Simulation summary

Calculations on AlN(10-10) covered by BaPd(010) with r²SCAN+rVV10 (remark: this method failed a lab check: work of separation) yield a work of interfacial separation of 1.18 J m-2.
Calculations on MgSiN2(100) covered by HfS2(0001) with r²SCAN+rVV10 yield a work of interfacial separation of 0.596 J m-2, a shortest distance across the interface of 1.97 Å and an interface dipole (ID) of 0.928 eV.
With r²SCAN+rVV10 with HSE06 band edges, we obtain for BeS(110) on top of AlInP2(100) [zincblende (110)] a valence band offset ΔE_v (positive if lower in AlInP2) of -1.66 eV and a conduction band offset ΔE_c (positive if lower in AlInP2) of 0.228 eV.
With r2SCAN, we obtain for Mn4Fe8AlB4 [P-4m2] a compression modulus of 179 GPa.